α-cristobalite SiO2(101) with 4.9 OCH3 per nm², reaction aniline → C6H6N(CH3)* + H* (in which the surface's O-C bond parts, with what it took from the surface in brackets), 1.63 nm² cell, gas at 10 Pa | transition-state theory on rev-vdW-DF2//r2SCAN+rVV10 (remark: this method missed its lab check on sticking probabilities; a product has no bond to the surface, and might desorb; with estimated vibrations) | log10 of the net rate per site in s⁻¹ at 150 °C, ignoring competing reactions -26.7 | log10 of the net rate per site in s⁻¹ at 250 °C, ignoring competing reactions -22.0 | log10 of the net rate per site in s⁻¹ at 350 °C, ignoring competing reactions -18.8 | log10 of the net rate per site in s⁻¹ at 450 °C, ignoring competing reactions -16.5
clean Ru(0001), reaction Ru(EtCp)(NC4H4) → Ru(EtCp)* + NC4H4* (Ru(EtCp)(NC4H4) = (ethylcyclopentadienyl)(pyrrolyl)ruthenium) at a full inhibitor layer of bis(dimethylamino)dimethylsilane (bound by SiMe2(NMe2)2 → SiC6H17N2* + ½ H2; 1.9 per nm²), 1.57 nm² surface unit cell, gas-phase pressure of 10 Pa | transition-state theory on optB88-vdW//r2SCAN+rVV10 (remark: not checked against measurements; from a constrained structure, not a true saddle; the inhibitors move aside, over an unknown barrier; the top may be a constrained point on the way into the layer; with estimated vibrations) | log10 of the net rate per site in s⁻¹ at 150 °C, ignoring competing reactions -9.1 | log10 of the net rate per site in s⁻¹ at 250 °C, ignoring competing reactions -7.8 | log10 of the net rate per site in s⁻¹ at 350 °C, ignoring competing reactions -8.1
clean W(110), reaction CF3C2H4SH → C3H4F3S* + H* (by C-H scission), 1.13 nm² surface unit cell, gas-phase pressure of 10 Pa | transition-state theory on r2SCAN+rVV10 (remark: this method missed its lab check on sticking probabilities; with estimated vibrations) | log10 of the net rate per site in s⁻¹ at 150 °C, ignoring competing reactions 4.3 | log10 of the net rate per site in s⁻¹ at 250 °C, ignoring competing reactions 4.3 | log10 of the net rate per site in s⁻¹ at 350 °C, ignoring competing reactions 4.3 | log10 of the net rate per site in s⁻¹ at 450 °C, ignoring competing reactions 4.2
amorphous Al₂O₃ with 7.2 OH per 100 Å² of surface, reaction O-H* + HfCl4 → O-HfCl3* + HCl at a full inhibitor layer of butylphosphonic acid (bound by BuPO3H2 + OH* → PC4H10O3* + H2O; 5.4 per nm²), less one molecule per cell,, 1.11 nm² surface unit cell, gas-phase pressure of 10 Pa | transition-state theory on r2SCAN+rVV10 (remark: not checked against measurements; from a constrained structure, not a true saddle; one patch of a glass that a learned potential made; the products lie above the transition state; the reference layer relaxed to a lower form; the slab has a lower form; the top may be a constrained point on the way into the layer; with estimated vibrations) | log10 of the net rate per site in s⁻¹ at 150 °C, ignoring competing reactions -0.5 | log10 of the net rate per site in s⁻¹ at 250 °C, ignoring competing reactions -0.1 | log10 of the net rate per site in s⁻¹ at 350 °C, ignoring competing reactions 0.1
amorphous HfO₂ with 6.7 OH per 100 Å² of surface, reaction HfCl4 → HfCl3* + Cl* at a full inhibitor layer of butanethiol (bound by BuSH + OH* → C4H9S* + H2O; 3.3 per nm²), 1.19 nm² surface unit cell, gas-phase pressure of 10 Pa | transition-state theory on ωB97M-V//r2SCAN+rVV10 (remark: not checked against measurements; an unconfirmed saddle; one patch of a glass that a learned potential made; the product can fall back, so it assumes a further step that takes 1 s; with estimated vibrations) | log10 of the net rate per site in s⁻¹ at 150 °C, ignoring competing reactions -8.0 | log10 of the net rate per site in s⁻¹ at 250 °C, ignoring competing reactions -6.3 | log10 of the net rate per site in s⁻¹ at 350 °C, ignoring competing reactions -5.7
β-Si3N4(0001) with 6.0 OH and 6.0 NH per nm², reaction aniline → NHPh* + H* (by N-H scission, opening one of the surface's Si-N bonds), 1.50 nm² cell, gas at 10 Pa | transition-state theory on rev-vdW-DF2//r2SCAN+rVV10 (remark: this method missed its lab check on sticking probabilities; the product can fall back, so it assumes a further step that takes 1 s; the slab has a lower form; with estimated vibrations) | log10 of the net rate per site in s⁻¹ at 150 °C, ignoring competing reactions -28.4 | log10 of the net rate per site in s⁻¹ at 250 °C, ignoring competing reactions -25.7 | log10 of the net rate per site in s⁻¹ at 350 °C, ignoring competing reactions -23.9 | log10 of the net rate per site in s⁻¹ at 450 °C, ignoring competing reactions -22.5
bare TiN(100), reaction [C2H3O2]* + Zr(NMe2)4 → NMe2* + [C2H3O2]Zr(NMe2)3* (Zr(NMe2)4 = tetrakis(dimethylamido)zirconium) at a full inhibitor layer of acetic acid (bound by AcOH → C2H3O2* + ½ H2; 5.6 per nm²), less one molecule per cell,, 1.78 nm² cell, gas at 10 Pa | transition-state theory on rev-vdW-DF2//r2SCAN+rVV10 (remark: not checked against measurements; from a constrained structure, not a true saddle; its electronic state is in doubt; the product can fall back, so it assumes a further step that takes 1 s; the top may be a constrained point on the way into the layer; with estimated vibrations) | log10 of the net rate per site in s⁻¹ at 150 °C, ignoring competing reactions -18.2 | log10 of the net rate per site in s⁻¹ at 250 °C, ignoring competing reactions -18.7 | log10 of the net rate per site in s⁻¹ at 350 °C, ignoring competing reactions -19.0
bare Cu(111), reaction RuO4 → RuO3* + O* at a full inhibitor layer of methanethiol (bound by MeSH → CH3S* + ½ H2; 6.1 per nm²), 1.48 nm² cell, gas at 10 Pa | transition-state theory on r2SCAN+rVV10 (remark: not checked against measurements; the adsorbed precursor is ionized, so this holds only at about one per cell; with estimated vibrations) | log10 of the net rate per site in s⁻¹ at 150 °C, ignoring competing reactions 4.3 | log10 of the net rate per site in s⁻¹ at 250 °C, ignoring competing reactions 4.3 | log10 of the net rate per site in s⁻¹ at 350 °C, ignoring competing reactions 4.1